Formula & Case & Theory & Remark & Result \\
\hline
Cl transfer to the surface (WOCl4* → WOCl3* + Cl*) on the Si-terminated (112) slab of tetragonal WSi2 with a preadsorbed W layer of 18.5 atoms nm⁻² & 1.24 nm² cell & harmonic transition-state theory on r2SCAN+rVV10//rev-vdW-DF2 & the same calculation in rev-vdW-DF2 missed its lab check on clean surfaces' barriers; an adsorbed state may be short-lived; it may split as it lands; the layer is metastable; may be too fast, as any rise to the separated fragments isn't counted; further bonds break past the saddle & log10 k_f(200 °C) in s⁻¹ 12.5; log10 k_f(300 °C) in s⁻¹ 12.6; log10 k_f(400 °C) in s⁻¹ 12.6 \\
reaction Ni(Me-amd)2* → Ni(CH3NC(CH3)NCH2)(Me-amd)* + H* on Al/Ni-terminated NiAl(110) precovered with 7.3 CH3 per nm² & 1.64 nm² cell, Me-amd: N,N'-dimethylacetamidinate & harmonic transition-state theory on r2SCAN+rVV10//rev-vdW-DF2 & the same calculation in rev-vdW-DF2 missed its lab check on clean surfaces' barriers; the surface itself rearranges; a bond is so stretched that an adsorbate may be little more than its pieces; the layer rearranges into a higher form than its reference, and a lower one may exist; the barrier may be far too high, as the path may not begin at the reactant's lowest pose; may be too fast, as any rise to the separated fragments isn't counted & log10 k_f(200 °C) in s⁻¹ -2.7; log10 k_f(300 °C) in s⁻¹ 0.0; log10 k_f(400 °C) in s⁻¹ 1.8 \\
reaction CNH* → NH* + C* on Al/Cu-terminated θ-CuAl2(101) & - & harmonic transition-state theory on rev-vdW-DF2 & this method missed its lab check on barriers & log10 k_f(200 °C) in s⁻¹ 3.3; log10 k_f(300 °C) in s⁻¹ 5.0; log10 k_f(400 °C) in s⁻¹ 6.2 \\
decomposition of adsorbed MoO(C6H6) to adsorbed MoO and adsorbed C6H6 on the Mo(110) surface & - & harmonic transition-state theory on rev-vdW-DF2 & this method missed its lab check on barriers; an adsorbate's ring lies on the surface, and has nearly left its metal; the saddle has no imaginary mode on a rigid slab & log10 k_f(200 °C) in s⁻¹ 6.1; log10 k_f(300 °C) in s⁻¹ 7.3; log10 k_f(400 °C) in s⁻¹ 8.1 \\
reaction C2* → 2 C* on Al/Co-terminated CoAl(110) precovered with 14.3 Al per nm² & 0.91 nm² cell & harmonic transition-state theory on rev-vdW-DF2 & this method missed its lab check on clean surfaces' barriers; an adsorbed state may be short-lived; the barrier may be too high, as the path starts above the reactants' lowest state; the surface itself rearranges & log10 k_f(200 °C) in s⁻¹ 2.9; log10 k_f(300 °C) in s⁻¹ 4.6; log10 k_f(400 °C) in s⁻¹ 5.9 \\
Cl–H bond cleavage in HCl* on Si-terminated NiSi2(111) precovered to 15.6 Ni per nm² & 1.15 nm² cell & harmonic transition-state theory on optB88-vdW//rev-vdW-DF2 & the same calculation in rev-vdW-DF2 missed its lab check on clean surfaces' barriers & log10 k_f(200 °C) in s⁻¹ 12.0; log10 k_f(300 °C) in s⁻¹ 12.0; log10 k_f(400 °C) in s⁻¹ 12.0; log10 k_b (s⁻¹ per site, unit coverages) at 300 °C 8.6; log10 of the reactive sticking probability at 300 °C 0.0 \\
the reaction Rh(C2H4)2(acac)* → Rh(C2H4)2* + acac* on Rh(100) & acac: acetylacetonate & harmonic transition-state theory on r2SCAN+rVV10//rev-vdW-DF2 & the same calculation in rev-vdW-DF2 missed its lab check on barriers; DFT didn't follow the whole path & log10 k_f(200 °C) in s⁻¹ 4.6; log10 k_f(300 °C) in s⁻¹ 6.3; log10 k_f(400 °C) in s⁻¹ 7.4; log10 k_b (s⁻¹ per site, unit coverages) at 300 °C -2.1; log10 of the reactive sticking probability at 300 °C 0.0 \\
the reaction Al(C2H5)2(dmap)* → Al(C2H5)2* + dmap* on Al-terminated Ni2Al3(10-11) & dmap: 1-dimethylamino-2-propoxide & harmonic transition-state theory on rev-vdW-DF2 & this method missed its lab check on barriers & log10 k_f(200 °C) in s⁻¹ 8.1; log10 k_f(300 °C) in s⁻¹ 9.1; log10 k_f(400 °C) in s⁻¹ 9.7; log10 k_b (s⁻¹ per site, unit coverages) at 300 °C 7.4; log10 of the reactive sticking probability at 300 °C 0.0 \\
splitting of surface-bound SiHCl3 into surface-bound SiCl3 and H on the Ni/Si-terminated (111) face of NiSi already carrying 1.7 CH2CHCH2 adsorbates per square nanometer & 1.16 nm² cell & harmonic transition-state theory on r2SCAN+rVV10//rev-vdW-DF2 & the same calculation in rev-vdW-DF2 missed its lab check on clean surfaces' barriers; may be too fast, as any rise to the separated fragments isn't counted & log10 k_f(200 °C) in s⁻¹ 10.8; log10 k_f(300 °C) in s⁻¹ 11.0; log10 k_f(400 °C) in s⁻¹ 11.1 \\
CH3CH(CH3)NH2* → CH3CH(CH3)NH* + H* step on the (001) face of Al/Cu-terminated η2-CuAl, indexed with b < c < a & - & harmonic transition-state theory on optB88-vdW//rev-vdW-DF2 & the same calculation in rev-vdW-DF2 missed its lab check on barriers & log10 k_f(200 °C) in s⁻¹ 4.9; log10 k_f(300 °C) in s⁻¹ 6.4; log10 k_f(400 °C) in s⁻¹ 7.4; log10 k_b (s⁻¹ per site, unit coverages) at 300 °C 2.0; log10 of the reactive sticking probability at 300 °C 0.0 \\
bond-breaking step HCOOH* → CHOH* + oxygen adatom on ruthenium (10-15) with a preadsorbed CO density of 8.9 nm⁻² & 1.35 nm² cell & harmonic transition-state theory on optB88-vdW//rev-vdW-DF2 & the same calculation in rev-vdW-DF2 missed its lab check on clean surfaces' barriers; the layer rearranges into a higher form than its reference, and a lower one may exist; the barrier may be too high, as the path starts above the reactants' lowest state; the search may have missed a lower arrangement of the layer & log10 k_f(200 °C) in s⁻¹ -2.4; log10 k_f(300 °C) in s⁻¹ 0.2; log10 k_f(400 °C) in s⁻¹ 2.0; log10 k_b (s⁻¹ per site, unit coverages) at 300 °C 3.8 \\
the reaction Mo(cyclo[CCHCHCHCHCH])(C6H6)* → Mo(C6H6)* + cyclo[CCHCHCHCHCH]* on Mo/N-terminated β-Mo2N(001) & - & harmonic transition-state theory on optB88-vdW//rev-vdW-DF2 & the same calculation in rev-vdW-DF2 missed its lab check on barriers; an adsorbate's ring lies on the surface, and has nearly left its metal; a much lower path may exist & log10 k_f(200 °C) in s⁻¹ -6.2; log10 k_f(300 °C) in s⁻¹ -2.9; log10 k_f(400 °C) in s⁻¹ -0.5 \\